| formula | space group | case | experimental value | theory | result |
|---|---|---|---|---|---|
| zinc-blende aluminium arsenide | F4̄3m, #216 | under an applied pressure of 2 GPa | AlAs (zincblende, F-43m) at ambient pressure: band gap 2.15 eV (298 K) | GGA-PBE | theoretical band gap Eg 1.45 eV |
| C₃Mo₃Pb₂Sn₂ | P3m1, #156 | - | - | rev-vdW-DF2 | mass density 8.386 g/cm3; nearest-neighbor distance averaged over all atoms 2.328 Å; a-axis lattice constant 3.396 Å; c lattice constant 19.34 Å; average first-shell bond length around the Pb site 3.007 Å |
| Si₂WZr | Pmmm, #47 | under an applied pressure of 3 GPa | - | DFT-LDA | V/N 15.2 Å³/atom |
| GeSe₂Sn | P4mm, #99 | - | - | r²SCAN+rVV10 | mass density 5.576 g/cm3; nearest-neighbor distance averaged over all atoms 2.724 Å; a-axis lattice constant 4.964 Å; c lattice constant 4.222 Å; average Se-site bond length (4 nearest neighbors) 2.761 Å |
| In₂LaN₃ | P3̄m1, #164 | - | - | HSE | theoretical band gap Eg 1.28 eV |
| CrOsO6 | P4/mbm | -0.5% biaxial strain in the (001) plane | - | r²SCAN | near-Fermi-level density of states (DOS, window half-width ≈ 0.4 eV) 0.416 states/eV per atom; energy difference ΔE with respect to the unstrained lattice 0.766 meV per atom; avg. in-plane stress (+ = tension) -1.521 GPa |
| Zr3NbC4 | Pm-3m | - | - | GGA-PBEsol | V/N 12.3 Å³/atom |
| rutile stannic oxide | P4₂/mnm, #136 | - | band gap 3.5 eV (n-type electrode) | DFT-LDA | theoretical band gap Eg 0.73 eV |
| Pb4SSe3 | I4/mmm | - | - | PET-OMAD-S (machine-learned potential) | formation energy -0.53 eV per atom |
| Mo₂Te₈TiW | Pm, #6 | +4.5% isotropic strain within the (010) plane | - | PBE+D3(BJ) | a-axis lattice constant 6.702 Å; b 3.356 Å; c lattice constant 13.70 Å; mass density 7.806 g/cm3; nearest-neighbor distance averaged over all atoms 2.742 Å; smallest first-neighbour distance of titanium 2.725 Å |
| hexagonal-diamond germanium | P6₃/mmc, #194 | -2.4% isotropic strain within the (101̄0) plane | - | PBE0 | theoretical minimum vertical band gap 0.609 eV |
| MoSe₄W | P6̄m2, #187 | +2.25% isotropic strain within the (0001) plane | - | PET-OMAD-S+D3(BJ) (machine-learned potential) | V/N 19.4 Å³/atom |
| Ag₆InSn | Pmm2, #25 | +1% isotropic strain within the (100) plane | - | r²SCAN | distance from silver to the furthest atom in its first coordination sphere 3.113 Å |
| Al₂NP | P3m1, #156 | -0.75% isotropic strain within the (101̄0) plane | - | revPBE | theoretical band gap Eg 0.00 eV |
| AlCoGaPd | P4mm, #99 | - | - | SevenNet-l3i5 (machine-learned potential) | second-order elastic constant C44 38.65 GPa; Poisson's ratio νH in the Hill approximation 0.406; vL (polycrystal) 5.320 km/s; polycrystalline shear wave velocity 2.120 km/s; θD from elastic constants 301.1 K |
| MoO₆W | Imma, #74 | -0.5% isotropic strain within the (100) plane | - | r²SCAN | energy difference ΔE with respect to the unstrained lattice 1.079 meV per atom; avg. in-plane stress (+ = tension) -2.061 GPa |